FeNiB2 in Pmn21, (010) surface, 5.2 Å film by GGA-PBE (remark: doubtful) -> DOS within ~0.2 eV of E<sub>F</sub> 0.947 states/eV per atom
GaSb in I-4m2 by r²SCAN -> DOS within ~0.2 eV of E<sub>F</sub> 0.367 states/eV per atom, Fermi velocity averaged over the Fermi surface 12.75 10⁵ m/s
Z phase (NbCrN), (100) facet, 4.5 Å film by GGA-PBEsol (remark: doubtful) -> DOS within ~0.2 eV of E<sub>F</sub> 0.840 states/eV per atom
cubic Fe in Fm-3m, (111) facet, 7.9 Å film by WC (remark: doubtful) -> DOS within ~0.2 eV of E<sub>F</sub> 2.340 states/eV per atom
orthorhombic RhIrO<sub>4</sub> in Cmmm by GGA-PBE -> DOS within ~0.2 eV of E<sub>F</sub> 0.547 states/eV per atom
TiPtSi2 in Pmc21, (010) surface, 9.4 Å film by GGA-PBE -> DOS within ~0.2 eV of E<sub>F</sub> 0.572 states/eV per atom
orthorhombic Hf<sub>2</sub>Zr<sub>3</sub>C<sub>2</sub>N<sub>3</sub> in Immm, (010) facet, 6.8 Å film by GGA-PBEsol -> DOS within ~0.2 eV of E<sub>F</sub> 0.242 states/eV per atom
Ni, (110) film, about 7 Å thick, with Pt for the outermost Ni by GGA-PBE -> DOS within ~0.2 eV of E<sub>F</sub> 1.671 states/eV per atom, spin polarisation in the vicinity of the Fermi level -55.48 %, highest spin magnetic moment among all atomic sites 0.759 μB